{"formula": "NiCa₂LiN₂", "sg": "Pmmm", "case": "wavelength: 5000, thickness: 10", "xc": "r2SCAN meta-GGA", "yellowness (b*)": -5, "chroma in the L*a*b* color space": 6, "integrated solar absorptance A_sol of an optically flat surface [%]": 69, "visible light transmittance of a film 10 nm thick [%]": 70, "width of the hyperbolic energy window [eV]": 1.24, "difference in reflectivity between polarization directions at a wavelength of 5000 nm [points]": 70}